Simulation summary

r2SCAN gives NaAlO<sub>2</sub> (sodium aluminum dioxide) in Pna2<sub>1</sub> (at 600 K) a lattice thermal conductivity κ<sub>L</sub> of 4.6 W m⁻¹ K⁻¹, a κ<sub>L</sub> (isotopically pure) of 4.6 W m⁻¹ K⁻¹, a κ<sub>ph</sub> with boundary scattering for 100 nm grains of 3.6 W m⁻¹ K⁻¹, a lattice contribution to the thermal diffusivity of 1.5 mm²/s, a heat capacity at constant volume (C<sub>v</sub>) of 3.05 MJ/(m³ K) and a C<sub>v</sub>-weighted anharmonic phonon linewidth as % of frequency of 3.9.
HSE06+SOC predicts that conduction electrons in silver indium aluminum telluride Ag<sub>2</sub>InAlTe<sub>4</sub> in I-4 has a maximum S²σ/τ at room temperature of 2.9 ×10¹⁰ W/(m K² s), a maximum S²σ/τ at 600 K of 9.6 ×10¹⁰ W/(m K² s) and a maximum S²σ/τ at 900 K of 18 ×10¹⁰ W/(m K² s).
PBEsol+SOC predicts that the Mg-Ta-Ru-Rh compound MgTaRuRh in F-43m has a total e–ph coupling constant of 0.04, a Σλ_ν/λ for the three lowest phonon branches (ν = 1–3) of 29 %, a superconducting transition temperature of 0.00 K, an anisotropic superconducting transition temperature of 0.00 K, an electronic heat capacity coefficient renormalised by electron-phonon coupling of 0.91 mJ/(K² mol of formula units) and a density of states at the Fermi level for both spins of 0.09 per eV per atom.
r2SCAN+SOC gives hole carriers in C<sub>12</sub>H<sub>8</sub>O<sub>14</sub>Sr<sub>2</sub> in P-1 a maximum S²σ/τ at room temperature of 7.2 ×10¹⁰ W/(m K² s), a maximum S²σ/τ at 600 K of 8.4 ×10¹⁰ W/(m K² s) and a maximum S²σ/τ at 900 K of 7.3 ×10¹⁰ W/(m K² s).
r2SCAN+rVV10 gives SrGa<sub>2</sub>Se<sub>4</sub> (strontium selenogallate) in Cccm a mean vibrational wavenumber of the Sr sublattice of 99 1/cm, a mean vibrational wavenumber of the Ga sublattice of 179 1/cm and a mean vibrational wavenumber of the Se sublattice of 144 1/cm.
HSE06+SOC predicts that hole carriers in Sr<sub>6</sub>CaHf(BO<sub>3</sub>)<sub>6</sub> in R-3 (remark: The holes are so heavy that they may hop rather than move in bands, which the calculation assumes) has a Seebeck coefficient at 900 K and a carrier concentration of 1e+18 cm⁻³ of 847 uV/K, a Seebeck coefficient at 900 K and a carrier concentration of 1e+19 cm⁻³ of 648 uV/K, a Seebeck coefficient at 900 K and a carrier concentration of 1e+20 cm⁻³ of 450 uV/K and a Seebeck coefficient at 900 K and a carrier concentration of 1e+21 cm⁻³ of 252 uV/K.
r2SCAN predicts that alpha-moly disilicide in I4/mmm (at 300 K) has a median mean free path of heat-carrying phonons of 44 nm, a κ-weighted median phonon speed of 4.1 km s⁻¹ and a τ<sub>median</sub> of heat-conducting phonons of 11 ps.
r2SCAN predicts that ScP<sub>3</sub>O<sub>9</sub> (scandium metaphosphate) in Cc has a NLO coefficient d<sub>powder</sub> of 0.57 pm/V, a maximum second-order NLO coefficient d for co-polarized fundamental and SH waves of 0.92 pm/V and a Miller's ratio of 0.134 pm/V.
r2SCAN predicts that Sr<sub>2</sub>BN<sub>2</sub>F in Pnma has a rate of change of the top mode's frequency with pressure of 9.8 cm-1/GPa, a Grüneisen constant of the highest-frequency vibration of 0.40, a γ<sub>min</sub> for phonon modes with ω ≥ 50 cm-1 of -1.4 and a B of 73 GPa.
r2SCAN gives SrZrGeO<sub>5</sub> in C2/c a mean vibrational wavenumber of the Sr sublattice of 127 1/cm, a mean vibrational wavenumber of the Zr sublattice of 225 1/cm, a mean vibrational wavenumber of the Ge sublattice of 300 1/cm and a mean vibrational wavenumber of the O sublattice of 434 1/cm.
r2SCAN+rVV10 gives orthorhombic potassium tetrathioantimonate a mean vibrational wavenumber of the K sublattice of 112 1/cm, a mean vibrational wavenumber of the Sb sublattice of 161 1/cm and a mean vibrational wavenumber of the S sublattice of 207 1/cm.
HSE06+SOC predicts that electrons in AgCu2TaS4 in P-42m has a (S²σ/τ)_max at room temperature subject to abs(S) ≥ 100 μV/K of 11 ×10¹⁰ W/(m K² s).
r2SCAN predicts that ZnAlPSe in R3m (remark: signs depend on the cell's orientation) has a second-harmonic generation coefficient d33 of 21.4 pm/V, a second-harmonic generation coefficient d22 of -15.0 pm/V and a second-harmonic generation coefficient d31 of -11.8 pm/V.
r2SCAN+SOC gives the potassium copper niobium selenide K<sub>2</sub>CuNbSe<sub>4</sub> in Fddd an undoped conductivity σ along lattice vector a divided by scattering time τ at 900 K of 0.00026 ×10¹⁸ per Ω m s, a relaxation-time-normalized electrical conductivity of the undoped crystal parallel to the b axis at 900 K of 0.00010 ×10¹⁸ per Ω m s and an intrinsic electrical conductivity in the c direction divided by the relaxation time at 900 K of 1.5e-05 ×10¹⁸ per Ω m s.
r2SCAN gives itsiite (Ba<sub>2</sub>CaSi<sub>4</sub>B<sub>2</sub>O<sub>14</sub>) (remark: signs depend on the cell's orientation) a piezoelectric constant d14 of -4.4 pC/N and a piezoelectric constant d36 of -4.3 pC/N.
r2SCAN gives the 3d core orbital of zirconium in gadolinium zirconium oxide Gd<sub>4</sub>Zr<sub>3</sub>O<sub>12</sub> in P-1 (reference: zirconium, in space group 194) an E<sub>B</sub> measured from E<sub>VBM</sub> of 179.37 eV, a core-level ΔE<sub>b</sub> of 0.57 eV, a core-level binding energy shift due to initial-state effects of -1.53 eV and a core-level shift due to final-state effects of 2.10 eV.